{"formula": "clean (111) surface of platinum", "case": "reaction C4H9S* → C4H9* + S* at a full inhibitor layer of butanethiol (bound by BuSH → C4H9S* + ½ H2; 5.4 per nm²), cell footprint 1.67 nm²", "xc": "r2SCAN+rVV10", "remark": "this method missed its lab check on layers' densities and losses; the reference surface relaxed to a lower form", "ΔE‡ [eV]": 0.74}